Computed values

At the rev-vdW-DF2 level, TiVPtTe6 in Cm shows a density of states within about 0.2 eV of the Fermi level of 0.497 states/eV per atom, a spin polarisation near the Fermi level of 23.52 % and a largest spin moment on one atom of 1.420 μB. According to PBEsol, Ca1 Cu4 La1 Mg4 in #2 has a density of states within about 0.2 eV of the Fermi level of 0.531 states/eV per atom. At the PBEsol level, CuPd4In in Cmmm shows a density of states within about 0.2 eV of the Fermi level of 0.438 states/eV per atom, a shear modulus (Hill average) of 54.73 GPa, a Young's modulus (Hill average) of 148.8 GPa, a Poisson's ratio (Hill average) of 0.359, a longitudinal speed of sound in a polycrystal of 4.691 km/s and a transverse speed of sound in a polycrystal of 2.199 km/s. According to HSE12, CaTaO2 in C2/m has a density of states within about 0.2 eV of the Fermi level of 0.168 states/eV per atom and a mean Fermi velocity of 9.396 10⁵ m/s. According to LDA, Au2 Ga2 Hf1 Mg2 in #166 has a density of states within about 0.2 eV of the Fermi level of 0.388 states/eV per atom. According to MS-B86bl, Al3 Co2 Cu2 in #107 has a density of states within about 0.2 eV of the Fermi level of 0.411 states/eV per atom, a spin polarisation near the Fermi level of 4.63 % and a largest spin moment on one atom of 0.657 μB. According to PBEsol, distorted 1T-NbTe2 (-1.5% (100) biaxial strain, out-of-plane dimension fixed) has a density of states within about 0.2 eV of the Fermi level of 0.415 states/eV per atom, an energy relative to the unstrained cell of 5.267 meV/atom and a mean in-plane stress, positive in tension of -1.996 GPa. According to PBEsol, NiAs-type AlAs in P63/mmc has a density of states within about 0.2 eV of the Fermi level of 0.207 states/eV per atom and a mean Fermi velocity of 6.677 10⁵ m/s. At the vdW-DF2 level, Co1 Ga1 V2 in #71 shows a density of states within about 0.2 eV of the Fermi level of 1.099 states/eV per atom and a mean Fermi velocity of 2.332 10⁵ m/s. According to r2SCAN+rVV10, Ag3 Pt1 in #221 has a density of states within about 0.2 eV of the Fermi level of 0.259 states/eV per atom and a mean Fermi velocity of 9.291 10⁵ m/s. At the HSE06 level, C1 Mn1 Y1 in #131 (remark: not the ground state) shows a density of states within about 0.2 eV of the Fermi level of 0.401 states/eV per atom, a spin polarisation near the Fermi level of 5.06 % and a largest spin moment on one atom of 3.464 μB. At the PBEsol level, Al1 Ba1 In2 Mn1 in #123 shows a density of states within about 0.2 eV of the Fermi level of 0.450 states/eV per atom, a shear modulus (Hill average) of 37.80 GPa, a Young's modulus (Hill average) of 95.16 GPa, an elastic constant C11 of 184.8 GPa, an elastic constant C12 of 6.75 GPa and an elastic constant C13 of 13.55 GPa. At the PBEsol level, Mo2 Ru5 in #166 shows a density of states within about 0.2 eV of the Fermi level of 1.134 states/eV per atom, a shear modulus (Hill average) of 154.6 GPa, a Young's modulus (Hill average) of 398.6 GPa, an elastic constant C11 of 541.6 GPa, an elastic constant C12 of 214.9 GPa and an elastic constant C13 of 182.2 GPa. At the vdW-DF-cx level, Ag5 Sn4 in #139 shows a density of states within about 0.2 eV of the Fermi level of 0.338 states/eV per atom. According to PBEsol, Au5 Cr3 in #65 (external pressure of 4 GPa) (remark: not the ground state) has a density of states within about 0.2 eV of the Fermi level of 0.847 states/eV per atom, a spin polarisation near the Fermi level of 41.60 % and a largest spin moment on one atom of 3.613 μB. According to MS-B86bl, Ca2Au4Zn3Ga in P-4m2 (-3% uniaxial strain along [110]) (remark: doubtful) has a density of states within about 0.2 eV of the Fermi level of 0.397 states/eV per atom.